Computed values

r²SCAN gives V9Ir in C2/m an elastic tensor component C46 of 13.7 GPa.

r2SCAN+U+rVV10 gives MnZrCl6 in R-3 a splitting between the top valence band and the next same-spin band of 0.02 eV.

r²SCAN predicts that tetragonal Zn2MoTi5 in I4/mmm, tetragonal has an average atomic basin volume of titanium from Bader analysis of 12.6 Å^3, an average atomic basin volume of molybdenum from Bader analysis of 25.9 Å^3 and an average atomic basin volume of zinc from Bader analysis of 19.7 Å^3.

r²SCAN gives CaRh3Ge2 in P6/mmm a CIE L* of 84, a redness (a*) of -2, a b* of 15 and a chroma C* of 15.

r²SCAN gives monoclinic SrK2P2O7 in P21/c, monoclinic a mean net atomic charge of K from Bader analysis of 0.88 e, a mean net atomic charge of Sr from Bader analysis of 1.70 e, a mean net atomic charge of P from Bader analysis of 3.85 e and a mean net atomic charge of O from Bader analysis of -1.59 e.

r²SCAN predicts that rhombohedral Ir3Hf2Si in R-3m, rhombohedral has a formation energy of -0.98 eV per atom.

r²SCAN predicts that orthorhombic CoB in Pnma, orthorhombic has an average atomic basin volume of cobalt from Bader analysis of 8.7 Å^3 and an average atomic basin volume of boron from Bader analysis of 6.4 Å^3.

r²SCAN predicts that tetragonal Ti3ZnLa2O10 in I-4m2, tetragonal has a modulus of rigidity of 72.9 GPa, a Young modulus of 189 GPa, a Poisson's ratio of 0.29, a D_calc of 5.46 g/cm3, a bulk modulus of 140 GPa and a universal elastic anisotropy (A_U) of 1.1.

r2SCAN+U predicts that hexagonal RhFe2Ba3O9 in P63mc, hexagonal has an effective density of states at the valence band edge at 300 K of 2.9e+20 cm^-3, a splitting between the top valence band and the next same-spin band of 0.00 eV and a depth of the opposite-spin valence-band top below the VBM of 0.37 eV.

r²SCAN predicts that LaMg3Pt2 in Immm has a R(450 nm) of 48 %, a R(550 nm) of 57 %, a R(633 nm) of 62 % and a R(650 nm) of 64 %.

r²SCAN gives cubic Al16Ir7Nb6 in Fm-3m, cubic a CIE L* of 79, a redness (a*) of -4, a b* of 3 and a chroma C* of 5.

r²SCAN predicts that monoclinic Ni2Hf6S in C2/m, monoclinic has a S quadrupolar coupling constant C_Q (absolute value) of 1.59 MHz and a highest-frequency S NQR line of 0.917 MHz.